Simulation summary

DD-RSH-CAM predicts that Cr_i in ordered AlSb0.5As0.5 in P-4m2, tetragonal (an ordered alloy) has a nearest-neighbour distance dNN of Cr (neighbour: Al), charge +2 of 2.79 Å and a nearest-neighbour distance dNN of Cr (neighbour: Al), charge +1 of 2.74 Å.